First-principles data

With r2SCAN+rVV10, we obtain for the etch step (*O)2SiF2 + ClF3(g) → (*O)SiF3 + *OClF2 (ClF3 breaking the Si-O back bond) on α-quartz SiO2(0001) with 9.7 F per nm² (1.44 nm² cell) a Bader atomic charge of the reacting oxygen atom in the transition-state structure of -1.45 e, a Bader atomic charge of the reacting silicon atom in the transition-state structure of 3.38 e, a Bader atomic charge of the reacting chlorine atom in the transition-state structure of 1.31 e and a Bader atomic charge of the reacting fluorine atom in the transition-state structure of -0.80 e.